{"compound": "hcp indium", "method": "r²SCAN", "remark": "without LO-TO splitting", "highest Γ-point phonon frequency [cm^-1]": 119}
{"compound": "Cs3NiO2", "space_group": "P42/mnm", "method": "SevenNet-0 (machine-learned potential)", "remark": "without LO-TO splitting", "highest Γ-point phonon frequency [cm^-1]": 647}
{"compound": "Zn2Cd2S2SeTe", "space_group": "Amm2", "method": "Stillinger-Weber (force field)", "remark": "without LO-TO splitting", "highest Γ-point phonon frequency [cm^-1]": 420}
{"compound": "Co7Ge", "space_group": "Fm-3m", "method": "PET-OMat-S (machine-learned potential)", "remark": "without LO-TO splitting", "highest Γ-point phonon frequency [cm^-1]": 275}
{"compound": "Ag3InSb2", "space_group": "Cmcm", "method": "PET-OMAD-S (machine-learned potential)", "remark": "without LO-TO splitting", "highest Γ-point phonon frequency [cm^-1]": 195}
{"compound": "Pd4Mn5", "space_group": "Immm", "method": "r²SCAN", "remark": "not the ground state; doubtful: it relaxed to a cell whose proportions differ from the given one's by over 8%; without LO-TO splitting", "highest Γ-point phonon frequency [cm^-1]": 234}
{"compound": "CaTiRhP2", "space_group": "I-4m2", "method": "MACE-MPA-0 (machine-learned potential)", "remark": "without LO-TO splitting", "highest Γ-point phonon frequency [cm^-1]": 265}
{"compound": "Cu5Zn4Pb", "space_group": "P4/mmm", "method": "PET-OMAD-S (machine-learned potential)", "remark": "without LO-TO splitting", "highest Γ-point phonon frequency [cm^-1]": 197}
{"compound": "Fe3InSn2", "space_group": "P6/mmm", "method": "MACE-MPA-0 (machine-learned potential)", "remark": "not the ground state; without LO-TO splitting", "highest Γ-point phonon frequency [cm^-1]": 178}
{"compound": "InGeTe3", "space_group": "P21/m", "method": "PET-OMat-S (machine-learned potential)", "remark": "without LO-TO splitting", "highest Γ-point phonon frequency [cm^-1]": 182}
{"compound": "HfNi2Zn", "space_group": "P4/mmm", "method": "HSE", "remark": "without LO-TO splitting", "highest Γ-point phonon frequency [cm^-1]": 209}
{"compound": "Ba2OsP2", "space_group": "I4/mmm", "method": "MACE-MPA-0 (machine-learned potential)", "remark": "without LO-TO splitting", "highest Γ-point phonon frequency [cm^-1]": 391}
{"compound": "W2CrRuN4", "space_group": "P3m1", "method": "SevenNet-0 (machine-learned potential)", "remark": "without LO-TO splitting", "highest Γ-point phonon frequency [cm^-1]": 789}
{"compound": "LiBrF6", "space_group": "R-3m", "method": "HSE", "remark": "without LO-TO splitting", "highest Γ-point phonon frequency [cm^-1]": 596}
{"compound": "ScAlSi2", "space_group": "P-3m1", "method": "r²SCAN", "remark": "without LO-TO splitting", "highest Γ-point phonon frequency [cm^-1]": 432}
{"compound": "ScNi2", "space_group": "Fd-3m", "system": "at 2.5 GPa", "method": "AM05", "remark": "without LO-TO splitting", "highest Γ-point phonon frequency [cm^-1]": 348}